DFT results

At the r²SCAN+rVV10 level, SrYAgTe₂S (#63) shows a bulk modulus of 49 GPa.

At the r2SCAN level, LaYAgZn (#99) shows a width of hyperbolic range of 0.00 eV and a mean interband ε2 from 800 to 2500 nm of 39.